DFT results

rVV10 predicts that trigonal ordered Bi2Se0.75S0.25 (P3m1) has a density of states within about 0.4 eV of the Fermi energy of 0.491 states/eV per atom.
LDA predicts that monoclinic CuNiRh2 (Cm) (uniaxial strain ∥ [100]: +0.75%) has a density of states within about 0.2 eV of the Fermi energy of 1.474 states/eV per atom, a Fermi velocity averaged over the Fermi surface of 2.060 10⁵ m/s, an E_strained − E_unstrained of 0.424 meV atom⁻¹ and a uniaxial tensile stress (negative in compression) of 1.437 GPa.
PET-OMat-S (machine-learned potential) predicts that monoclinic Sn5Ge5Si2 (Cm) has a bulk modulus B of 48 GPa.
PET-OMAD-S (machine-learned potential) gives tetragonal ordered HfSn0.5Si0.25Ge0.25O4 (P-4m2) (uniaxial strain ∥ [100]: -2%) (remark: doubtful: the cells may differ in a second way, such as a distortion that only some of them made, so their differences needn't come from the stated change) an E_strained − E_unstrained of 2.778 meV atom⁻¹ and a uniaxial tensile stress (negative in compression) of -4.857 GPa.
RPBE predicts that cubic MoLiCsSe4 (F-43m) has a calculated band gap E_g of 1.16 eV.
PBE gives orthorhombic Ru3NbTaTi (Amm2) (biaxially strained by -3.6% in the (010) plane) a calculated band gap E_g of 0.00 eV.
PBE predicts that NiMn (R-3m) (-3% biaxial strain in the (0001) plane) has a calculated band gap E_g of 0.00 eV. When unstrained NiMn (L1_0, P4/mmm) is measured, the band gap is 0 eV (a metal, no gap).
PBEsol predicts that cubic Ga4Fe (Im-3m) (remark: doubtful) has a bulk modulus B of 108 GPa.
Stillinger-Weber (force field) predicts that orthorhombic ZnHg2S2Se (Imm2) has a bulk modulus B of 70 GPa.
SevenNet-0 (machine-learned potential) predicts that tetragonal Ni2Co2RuSi10 (I4mm) (biaxially strained by -0.75% in the (001) plane) has a mean atomic volume of 13.5 Å^3/atom.
PBEsol gives orthorhombic Al2YLaO6 (Imm2) (remark: without LO-TO splitting) a top zone-centre optical mode of 750 cm-1.
r²SCAN predicts that cubic InAu (Pm-3m) has an E_f of -0.11 eV per atom. As measured, InAu (phase not stated) has a formation enthalpy of -10.8 kcal/mol (298.15 K).
r²SCAN predicts that CsCl-type CsI (Pm-3m) (under an applied pressure of 4 GPa) has a melting point of 1970 K. When CsI (Pm-3m) at ambient pressure is measured, the melting point is 621 °C (Tl-activated).
PBEsol predicts that hexagonal TaSiC2 (P63mc) (remark: without LO-TO splitting) has a top zone-centre optical mode of 727 cm-1.
HSE06 predicts that tetragonal HgPbS2 (P-4m2) has a calculated band gap E_g of 1.26 eV.
GFN1-xTB (tight binding) gives orthorhombic ordered Ga0.2Al0.8As (Imm2) a Debye temperature from elastic constants of 309.5 K.
LAK predicts that orthorhombic HfO2 (Pca21) (under +3% shear between [100] and [010]) has a directionally averaged hole effective mass (harmonic mean) of 2.071 mₑ.
HSE06@PBE gives Ta3NbO10 (Amm2) (-3.6% biaxial strain in the (001) plane, other dimensions held) a calculated band gap E_g of 4.99 eV.
PBE gives monoclinic ordered Sn0.5Si0.5O2 (C2) (under an applied pressure of 4.5 GPa) a calculated lowest direct bandgap of 2.776 eV.
PBE predicts that orthorhombic Sn3AlBa4 (Pmm2) has a density of states within about 0.2 eV of the Fermi energy of 0.581 states/eV per atom.
LDA predicts that hexagonal V3Na2S6Te (P-62m) (under +1.12% shear between [0001] and [1-100]) has a density of states within about 0.4 eV of the Fermi energy of 0.388 states/eV per atom, an E_strained − E_unstrained of 0.066 meV atom⁻¹ and a τ_shear of 0.115 GPa.
RPBE predicts that orthorhombic ordered Sn0.5Ge0.5 (Fmmm) (under +2.25% shear between [010] and [100]) has a density of states within about 0.2 eV of the Fermi energy of 0.403 states/eV per atom.
PBE gives Pd4Ni3 (R-3m) (spins ferromagnetic) a density of states within about 0.4 eV of the Fermi energy of 1.419 states/eV per atom, a spin polarization near E_F of -54.10 % and a largest single-site spin moment (m_max) of 0.912 Bohr magnetons.
PBE gives orthorhombic In2Sc2YN5 (Imm2) (+1.6% biaxial (001) strain at constant perpendicular cell length) an E_strained − E_unstrained of 8.260 meV atom⁻¹ and an avg. in-plane stress (+ = tension) of 6.174 GPa.